Calculated properties

| Crystal | Space group | Functional | Remark | Magnetic moment [μB/atom] |
|---|---|---|---|---|
| Cd2PbAs2 | P-3m1 | r2SCAN | - | 0.00 |
| orthorhombic BiNbO$_{4}$ | Cmc2$_{1}$, orthorhombic | HSE06 | - | 0.00 |
| rhombohedral CsGaI$_{3}$ | R$\bar{3}$m, rhombohedral | r²SCAN+rVV10 | - | 0.00 |
| Mg2HfRu2 | I4/mmm | r2SCAN | - | 0.00 |
| triclinic Li$_{3}$Pa$_{7}$P$_{6}$S$_{10}$ | P1, triclinic | r²SCAN+rVV10 | - | 0.00 |
| tetragonal PdAg$_{3}$ | I4/mmm, tetragonal | r2SCAN | - | 0.00 |
| hexagonal Ba$_{3}$BeO$_{3}$Te | P6$_{3}$/mmc, hexagonal | r2SCAN | - | 0.00 |
| rhombohedral CuInGeO$_{4}$ | R3m, rhombohedral | r2SCAN | - | 0.00 |
| Nd2Ti3O9 | C2/m | r2SCAN | 4f moments left out | 0.00 |
| CaMgAl | Imma | r2SCAN | - | 0.00 |
| Li3CuBr3Cl | P3m1 | r2SCAN | - | 0.00 |
| monoclinic Y$_{2}$(CN$_{2}$)$_{3}$ | C2/m, monoclinic | r²SCAN+D4 | - | 0.00 |
| Cs2Cr2O7 | Cm | r2SCAN | - | 0.00 |
| monoclinic BiPO$_{4}$ | C2/c, monoclinic | r²SCAN+rVV10 | - | 0.00 |
| orthorhombic NaOH | - | PBE0 | - | 0.00 |
| trigonal SnBiAsTe | P$\bar{3}$m1, trigonal | vdW-DF3-opt2 | - | 0.00 |
| monoclinic BiTi$_{2}$NCl$_{2}$ | P2/m, monoclinic | optB86b-vdW | - | 0.00 |
| monoclinic TlNbSBr$_{4}$ | C2, monoclinic | r2SCAN | - | 0.00 |
| tetragonal Mg$_{3}$Tl | I4/mmm, tetragonal | r2SCAN | - | 0.00 |
| orthorhombic La$_{2}$(CN$_{2}$)NCl | Cmmm, orthorhombic | r2SCAN | - | 0.00 |
| monoclinic SrGeSe$_{2}$ | P2$_{1}$/c, monoclinic | r²SCAN+rVV10 | - | 0.00 |
| tetragonal Ti$_{2}$Cu | I4/mcm, tetragonal | r²SCAN+rVV10 | - | 0.00 |
| cubic CoH | Fm$\bar{3}$m, cubic | r2SCAN | - | 0.00 |
| rhombohedral SrMgBiH | R$\bar{3}$m, rhombohedral | PBEsol | - | 0.00 |